At the r2SCAN meta-GGA level, Hg₆TeTl₂ in #69 shows a net moment of 0.00 μB/atom.
According to r2SCAN+rVV10, As₄CdGa₂Sn in #121 has a net moment of 0.00 μB/atom.
According to r2SCAN+rVV10, ordered GeTe₀.₈₇₅S₀.₁₂₅ in #160 has a net moment of 0.00 μB/atom.
According to r2SCAN meta-GGA, LiSrYS3 in Pnma has a net moment of 0.00 μB/atom.